r2SCAN+U predicts that FeInO3(100) (#62) has a specific surface energy of 1.43 J/m2.
r2SCAN+rVV10 gives Ba2Sr2AsPH2(102) (#4) a specific surface energy of 0.56 J/m2.
r²SCAN gives Co3P(101) (#129) a specific surface energy of 2.18 J/m2.
r2SCAN+rVV10 predicts that the (100) surface of chalcopyrite ZnGeSb2 (I-42d) has a specific surface energy of 0.71 J/m2.
r2SCAN+rVV10 predicts that the (10-13) surface of ZrNb5 (P-3m1) has a specific surface energy of 2.38 J/m2.
r²SCAN gives the (210) surface of AuBSe2 (Pna21) (remark: may be polar) a specific surface energy of 0.16 J/m2.
r2SCAN+rVV10 gives CsAg(100) (#225) a specific surface energy of 0.14 J/m2.
r²SCAN predicts that kagome Fe3Sn2(0001) (remark: perhaps lowered by a distortion) has a specific surface energy of 0.93 J/m2.
r²SCAN gives the (120) surface of MgZn3O4 (Pmn21) a specific surface energy of 1.24 J/m2.
r2SCAN+rVV10 predicts that LiLa3Y3Al3Se14(10-10) (#143) has a specific surface energy of 0.68 J/m2.
r2SCAN+rVV10 gives WB2S4(11-20) (#156) a specific surface energy of 1.74 J/m2.
r²SCAN predicts that HoCoSi(101) (#62) has a specific surface energy of 1.27 J/m2.
r²SCAN predicts that L12 TiNi3(111) (no spin) has a specific surface energy of 2.32 J/m2.
r²SCAN gives Zn3BeS4(110) (#215) a specific surface energy of 0.56 J/m2.
r2SCAN+U gives CaYFeO4(100) (#36) (remark: may be polar) a specific surface energy of 1.94 J/m2.
r²SCAN predicts that Ca9In3O2(0001) (#164) has a specific surface energy of 0.75 J/m2.
r²SCAN gives NaCa3Nb4N8(01-12) (#166) a specific surface energy of 0.91 J/m2.
r²SCAN gives SrTiO3(110) (#46) a specific surface energy of 1.38 J/m2.
r2SCAN+rVV10 gives LiBiSiS4(110) (#125) a specific surface energy of 0.28 J/m2.
r²SCAN predicts that AlRe3O12(11-20) (#160) (remark: perhaps lowered by a distortion) has a specific surface energy of 0.31 J/m2.
r²SCAN gives Hf3V4N8(20-23) (#194) a specific surface energy of 2.04 J/m2.
r²SCAN gives Y4ZrRu2N(111) (#15) a specific surface energy of 1.41 J/m2.
r²SCAN gives Nb4WSi3(301) (#140) a specific surface energy of 2.62 J/m2.
r²SCAN predicts that the (11-21) surface of CrB2 (P63/mmc) (no spin) has a specific surface energy of 3.01 J/m2.
r2SCAN+U gives Rb5Cu5O8(O2)2(110) (#12) a specific surface energy of 0.18 J/m2.
r2SCAN+rVV10 gives ordered Sr0.5Ca1.5AlGeO6(111) (#115) a specific surface energy of 1.35 J/m2.
r²SCAN predicts that Y3Sb5O12(211) (#217) (remark: may be polar) has a specific surface energy of 0.93 J/m2.
r²SCAN predicts that LiY2AlB8(122) (#38) has a specific surface energy of 2.00 J/m2.
r²SCAN predicts that the (211) surface of Ni4SiB (P4/nbm) (no spin) has a specific surface energy of 2.15 J/m2.
r2SCAN+rVV10 predicts that the (101) surface of K3NaMg2Si2O8 (Pca21) has a specific surface energy of 0.93 J/m2.
GGA-PBEsol gives TiNbRu4Ga2(102) (#123) a specific surface energy of 2.82 J/m2.
r²SCAN predicts that DyTaN2(010) (#62) has a specific surface energy of 2.18 J/m2.